DFT results

At the RPBE ΔSCF on r2SCAN+rVV10 geometries level, an F atom (bonded to Ta; F-Ta 1.88 Å) of intact adsorbed TaF5 on Ir(111)-(2×2)-O (θ = 1/4, fcc sites) (adsorbed at an areal density of 0.98/nm²) (remark: not checked against measurements; a bond of the surface opens) shows a ΔE_B(F 1s) + Φ(adsorbate-free surface), relative to the average over 5 F bonded to Ta in gaseous TaF5 of -3.84 eV.

At the transition-state theory on r2SCAN+rVV10 level, a stepped Mo(110) surface with a single In adatom at a close-packed step (remark: this method missed its lab check on barriers; the slab's magnetism may be an artefact) shows an interlayer mass-transport rate per path, hopping mechanism, downward, at 25 °C of 80 s⁻¹, an interlayer mass-transport rate per path, hopping mechanism, downward, at 100 °C of 10000 s⁻¹, an interlayer mass-transport rate per path, hopping mechanism, downward, at 250 °C of 2.6e+06 s⁻¹ and an interlayer mass-transport rate per path, hopping mechanism, downward, at 400 °C of 5.6e+07 s⁻¹.

According to HSE, C substituting for Si close to the interface between Al2O3 and 4H-SiC(0001) (z = 3.4 Å on the 4H-SiC side of interface 1 (Si-face (0001) 4H-SiC against Al2O3), bonded to 4 C atoms) (remark: one site in one model; one charge is only metastable; this method missed its lab check) has a (+1/0) charge transition level above the VBM of 4H-SiC of -0.32 eV, a +1/0 ionization level below the CBM of 4H-SiC of 3.46 eV, an E_t − E_v (+1/0), a-Al2O3 of 1.23 eV, an energy from the +1/0 transition level up to the amorphous Al2O3 CBM of 4.21 eV, a (0/-1) charge transition level above the VBM of 4H-SiC of 3.64 eV and a 0/-1 ionization level below the CBM of 4H-SiC of -0.50 eV.

At the PBEsol on rescaled r2SCAN geometries level, an isolated [001] nanowire with a diameter of 0.63 nm, made of Al3Hf (space group #139) (D0₂₂ phase, 16 atoms per 1D unit cell, Al12Hf4) (remark: partly reconstructed from the ideal cut) shows a highest atom-resolved magnetic moment of 0.24 Bohr magnetons, a lowest signed atom-resolved magnetic moment (positive along the largest moment) of 0.00 Bohr magnetons and a summed site magnetic moments Σm_i per 16-atom cell of 0.86 Bohr magnetons.

At the r²SCAN level, boron arsenide (BAs) (space group #216) ((110) biaxial tension, equal in-plane strains, zero out-of-plane normal stress) shows a stored elastic energy when biaxially strained by 12% of 342.9 meV per atom, a stored elastic energy when biaxially strained by 14% of 442.9 meV per atom, a stored elastic energy when biaxially strained by 16% of 547.8 meV per atom, a stored elastic energy when biaxially strained by 18% of 654.7 meV per atom and a stored elastic energy when biaxially strained by 20% of 760.7 meV per atom.

According to RPBE, V_O defect in the interface region of a-HfO2 on a-SiO2, interface model 2 (1.8 Å into the amorphous HfO2 from interface 1, total charge 0, reaction: among the atoms of the O vacancy + H2, a step that breaks Hf-O, Hf-O, Hf-H, Hf-H, Hf-O and Hf-O and forms Hf-H, Hf-H, Hf-O and Hf-H) (remark: one path at one site in one model; not checked against measurements) has an initial-state energy on the reaction path, measured from the bare neutral site and isolated H2 of -0.46 eV and a ΔE_FS vs. neutral site + H2(g) of -1.04 eV.

According to r2SCAN+rVV10//rev-vdW-DF2, H2O(ads) → OH(ads) + H(ads) on MeCp-covered Rh(211) (1.7 MeCp/nm²) (supercell area of 1.78 nm²) (remark: the same calculation in rev-vdW-DF2 missed its lab check on clean surfaces' barriers; the layer has a lower arrangement that the search missed; counts from the reactant's rearranged layer; the slab's lower magnetic state isn't used; the clean surface's cell may differ in width) has a transition-state destabilization relative to the clean surface, both energies referenced to the gas (positive = less stable) of 0.12 eV.

At the r²SCAN level, the F_O-Ca_Ga complex in beta-gallia (charge 0, O position with CN 3 and d(O–Ga) = 1.84–1.94 Å, plus Ga position with CN 6 and d(Ga–O) = 1.94–2.07 Å) (remark: such values missed their lab check) shows an O 1s initial-state CLS (binding-energy scale, perfect-crystal reference) of one atom at a distance of 3.1 Å from the defect centre of 0.05 eV, an O 1s initial-state CLS (binding-energy scale, perfect-crystal reference) of one atom at a distance of 3.4 Å from the defect centre of -0.51 eV, an O 1s initial-state CLS (binding-energy scale, perfect-crystal reference) of one atom at a distance of 3.6 Å from the defect centre of 0.28 eV, an initial-state chemical shift of the oxygen 1s binding energy, referenced to the perfect host, for the atom with the 3rd highest value among 3 distinct kinds located 3.7 Å from the centre of the defect of 0.02 eV, an initial-state O 1s core-level binding energy shift relative to the pristine crystal for an atom 3.7 Å from the defect center (2nd highest value among 3 inequivalent site types at that distance) of 0.11 eV and an initial-state ΔE_B(O 1s), defective minus perfect crystal, for a single atom 3.7 Å from the defect centre (highest signed value of 3 site types there) of 0.26 eV.

At the HSE06 on r2SCAN geometries level, interstitial manganese atom at a 90° Shockley partial dislocation in silicon (Si) (space group #227) (Burgers vector 1/6⟨112⟩, line along ⟨110⟩, glide plane (111), core structure: glide set, with the single-period reconstruction, one defect per 15.4 Å of line) (remark: not checked against measurements) shows a lowest-formation-energy charge state in the dislocation core, E_F at midgap of 1 e, a thermodynamically stable defect charge state in bulk, midgap Fermi level of 1 e, a core-site defect level (+1/-1) above bulk E_v of 0.87 eV, a bulk defect level (+2/+1) above E_v of 0.40 eV and a bulk defect level (+1/0) above E_v of 0.99 eV.

According to HSE06 on r2SCAN geometries, a Ga atom (bonded to 4 O; 3.95 Å from the defect) at interstitial H (charge -1; as H on metal; nearest metals In at 1.8 Å, In at 1.9 Å, Ga at 2.8 Å, In at 3.1 Å and In at 3.4 Å) in amorphous In-Ga oxide (In:Ga = 3:1) (remark: such values missed their lab check; a learned potential made the glass; usually not the lowest form at this charge) has a ⁷¹Ga quadrupolar coupling constant C_Q of 23.0 MHz.

According to optB88-vdW on rev-vdW-DF2 geometries, an ordered monolayer of the carboxylic acid C19H38O2 (R-COOH → RCOO* + ½ H2, R = octadecyl) on pristine (110) facet of W (Γ = 4.72 molecules nm⁻², 1/cell) (remark: this kind of calculation missed its lab check; such changes were mostly too negative; noisy by about 0.05 eV; a carboxylate has bent over, and binds through its carbon too) has a WF shift vs. uncoated substrate of -1.09 eV.

According to ωB97M-V//ωB97X-D3(BJ), the gas-phase addition MoO2(acac)2 + SiH2Cl2 → MoO(SiH2ClO)(acac)2Cl (acac: acetylacetonate) has an Eckart tunnelling correction κ for the highest-energy TS at 100 °C of 1, an Eckart tunnelling correction κ for the highest-energy TS at 200 °C of 1, an Eckart tunnelling correction κ for the highest-energy TS at 300 °C of 1 and an Eckart tunnelling correction κ for the highest-energy TS at 400 °C of 1.